First-principles data

CScSnZr in P-6m2, neutral Snᵢ defect, supercell size: 32 atoms, reference: pure elements by PET-OMAD-S (machine-learned potential) => formation energy 3.80 eV
Ni8Cu in I4/mmm, neutral Cu-on-Ni antisite (next to 2 Cu and 10 Ni), 27-atom cell, Ni-rich by GGA-PBEsol => formation energy -0.12 eV
Mg2RuPt9 in P4/mmm, neutral Pt vacancy (site 3 of 4), 24-atom cell, from the pure elements by OFR2 (remark: doubtful: it includes the strain energy of another functional's geometry) => formation energy 1.75 eV
La2Au2Al in P4/mbm, neutral Au vacancy, 30-atom cell, from the pure elements by SevenNet-0 (machine-learned potential) (remark: doubtful: it relaxed to a cell whose proportions differ from the given one's by over 8%) => formation energy 1.55 eV